Q: What does GGA-PBEsol give for Fe interstitial migration in silicon (path: the lowest for long-range travel, charge 0) (remark: the same calculation in r2SCAN missed its lab check)?
A: The migration volume (positive if pressure raises the barrier) is 6.1 Å^3, the biaxial strain sensitivity of the activation energy for migration, (001) plane, tension positive, signed minimum over orientations is -48 meV/%, the dE_m/dε for in-plane biaxial strain, (001) plane (ε > 0 in tension, max. over orientations) is -31 meV/%, the lowest (signed) strain coefficient of the migration energy among orientations, under uniaxial tension along [110] is -36 meV/% and the highest change in migration barrier per unit tensile strain over all orientations, uniaxial stress along [110] is -8 meV/%.